Simulation summary

LDA gives a scheelite-type ZrGeO4(001) slab (7.9 Å slab) an IP of 7.81 eV. r2SCAN gives the (10-10) surface of wurtzite InN (P63mc) (12.3 Å film) an IP of 5.21 eV. SCAN predicts that a hexagonal Na3Sb(0001) slab (P63/mmc, no. 194) (14.3 Å slab) has an IP of 2.89 eV. In the lab, Na3Sb (P63/mmc) shows an ionisation energy of 3.1 eV (film, photoelectric threshold energy, photoemission threshold). vdW-DF-C09 gives an AlTaO4(110) slab (I41md, no. 109) (4.6 Å slab) an IP of 8.03 eV.